First-principles data

rock salt NbC by GGA-PBE -> N(E) within ~0.2 eV of EF 0.372 states/eV per atom, average vF 8.016 10⁵ m/s
Nb₂Ti₃N₅ [R3̄m, no. 166], shear strain of +2.4% between the [112̄0] and [0001] directions by LDA -> N(E) within ~0.2 eV of EF 0.414 states/eV per atom, energy relative to the unstrained structure 4.208 meV per atom, shear stress σs 5.827 GPa
WNbTiHfN₄ [P2/m, no. 10] by GGA-PBEsol -> N(E) within ~0.2 eV of EF 0.428 states/eV per atom
WTaS₄ [P6̄m2, no. 187] by optB88-vdW -> N(E) within ~0.2 eV of EF 0.397 states/eV per atom
MgAgAs-type SnAuHo, (001) biaxial strain, ε = +3% by GGA-PBEsol -> N(E) within ~0.2 eV of EF 1.964 states/eV per atom, average vF 0.964 10⁵ m/s, spin polarization P close to the Fermi level -85.39 %, maximum local spin moment 3.561 μ_B, energy relative to the unstrained structure 14.84 meV per atom, avg. in-plane stress (+ = tension) 3.478 GPa
Ni2Al5 [R-3m], +1.6% biaxial strain in the (0001) plane by GGA-PBE -> N(E) within ~0.2 eV of EF 0.393 states/eV per atom
BiGaNi₂ [Pmn2₁, no. 31], (001) biaxial strain, ε = -1.6% by GGA-PBE -> N(E) within ~0.2 eV of EF 0.576 states/eV per atom, energy relative to the unstrained structure 2.297 meV per atom, avg. in-plane stress (+ = tension) -1.259 GPa
Pd₆GeSi₂ [P6̄2m, no. 189] by LAK -> N(E) within ~0.2 eV of EF 0.242 states/eV per atom
BeSiN₂ [P6̄m2, no. 187] by rSCAN -> N(E) within ~0.2 eV of EF 0.074 states/eV per atom
BaO2 [Fm-3m] by GGA-PBEsol -> N(E) within ~0.2 eV of EF 2.951 states/eV per atom, average vF 1.197 10⁵ m/s, energy relative to the I4/mmm phase 888.3 meV per atom
AlAuCu₂ [F4̄3m, no. 216] by WC -> N(E) within ~0.2 eV of EF 0.262 states/eV per atom, average vF 12.23 10⁵ m/s
WZrN2 [P63/mmc] by LDA -> N(E) within ~0.2 eV of EF 0.478 states/eV per atom
fluorite-type CoSi₂ [Fm3̄m, no. 225] by WC -> N(E) within ~0.2 eV of EF 0.342 states/eV per atom, average vF 7.506 10⁵ m/s
W2Re [Fmmm], +1% biaxial strain in the (001) plane by GGA-PBE -> N(E) within ~0.2 eV of EF 0.767 states/eV per atom, average vF 6.615 10⁵ m/s
AlHf [P4/mmm, no. 123] by GGA-PBEsol -> N(E) within ~0.2 eV of EF 0.725 states/eV per atom, average vF 5.212 10⁵ m/s, G_Hill 65.14 GPa, Young's modulus (Voigt–Reuss–Hill average) 164.4 GPa, elastic stiffness c11 191.2 GPa, elastic stiffness c12 77.83 GPa
TiTaRu2 [P4/mmm], +1% biaxial strain in the (001) plane, other dimensions held by r²SCAN (remark: doubtful: the average over energy may be far from the value at the Fermi level itself, and can even change the other way) -> N(E) within ~0.2 eV of EF 0.774 states/eV per atom